Simulation summary

CH3CCH* dissociation to CH2CCH* + H* at the (111) surface of molybdenum; r2SCAN+rVV10//rev-vdW-DF2 (remark: the same calculation in rev-vdW-DF2 missed its lab check); reaction barrier measured from the adsorbed reactant 0.49 eV; TS energy vs. gas-phase reactant -3.01 eV
CH2CC* dissociation into CH2C* and C* on the Ru/Si-terminated (110) surface of CsCl-type RuSi; RPBE//rev-vdW-DF2; reaction barrier measured from the adsorbed reactant 1.86 eV
the reaction HCOOH* → CHOH* + O* on Ru(0001) precovered with 1.3 PhEt per nm², 1.59 nm² cell, PhEt: ethylbenzene; optB88-vdW//rev-vdW-DF2 (remark: the same calculation in rev-vdW-DF2 missed its lab check on clean surfaces' barriers); reaction barrier measured from the adsorbed reactant 0.54 eV
elementary step RhCl* → Rh* + Cl* on the (110) surface of RhAl with mixed Al/Rh termination; rev-vdW-DF2 (remark: this method missed its lab check); reaction barrier measured from the adsorbed reactant 0.11 eV
fragmentation of adsorbed SiF3N(CH3)2 into N(CH3)2 and SiF3 adspecies on Si-terminated CoSi2(111); optB88-vdW//rev-vdW-DF2 (remark: the same calculation in rev-vdW-DF2 missed its lab check; only an estimate, as no saddle converged); reaction barrier measured from the adsorbed reactant 1.06 eV; TS energy vs. gas-phase reactant 0.44 eV
MoOBr2(a) → MoOBr(a) + Br(a) on the Si-terminated (110) face of Mo3Si; rev-vdW-DF2 (remark: this method missed its lab check); reaction barrier measured from the adsorbed reactant 0.21 eV
surface reaction RhCl(CO)_ads → RhCl_ads + CO_ads on Rh(111) with a Cl precoverage of 3.0 × 10¹⁴ atoms/cm², 1.01 nm² surface supercell; RPBE//rev-vdW-DF2 (remark: the saddle has no imaginary mode on a rigid slab); reaction barrier measured from the adsorbed reactant 0.84 eV; transition-state energy relative to the separately adsorbed products 0.31 eV; TS energy shift, covered minus clean surface, gas-referenced 0.36 eV
SiCl4* dissociation to SiCl3* + Cl* at the (111) surface of iridium; optB88-vdW//rev-vdW-DF2 (remark: the same calculation in rev-vdW-DF2 missed its lab check; the saddle is mainly another motion than the bond's breaking); reaction barrier measured from the adsorbed reactant 0.64 eV; TS energy vs. gas-phase reactant 0.05 eV
splitting of surface-bound NH2NH into surface-bound NH2 and NH on the nitrogen-terminated (10-11) face of the epsilon phase of TaN; rev-vdW-DF2 (remark: this method missed its lab check); reaction barrier measured from the adsorbed reactant 0.32 eV
ScCl3* dissociation to ScCl2* + Cl* on the Al3Sc(111) surface exposing both Al and Sc; r2SCAN+rVV10//rev-vdW-DF2 (remark: the same calculation in rev-vdW-DF2 missed its lab check); reaction barrier measured from the adsorbed reactant 0.73 eV; TS energy vs. gas-phase reactant -2.38 eV
reaction CH3Cl* → CH3* + Cl* on Si-terminated ZrSi2(021) (axes c < a < b); rev-vdW-DF2 (remark: this method missed its lab check); reaction barrier measured from the adsorbed reactant 0.47 eV; TS energy vs. gas-phase reactant 0.00 eV
scission of surface-bound CH3CHCHN(CH3)CH3 into surface-bound N(CH3)2 and CH3CHCH on the Ni/Si termination of NiSi(111); RPBE//rev-vdW-DF2; reaction barrier measured from the adsorbed reactant 0.81 eV; TS energy vs. gas-phase reactant 0.35 eV